Task: estimate the r2SCAN result for Li2IrO3 (C2/c).
Answer: atomization energy per atom with SOC 4.58 eV atom⁻¹

Q: What does r2SCAN+rVV10 give for Hf1 Rb5 S4 (Pmmn)?
A: The atomization energy per atom with SOC is 3.65 eV atom⁻¹.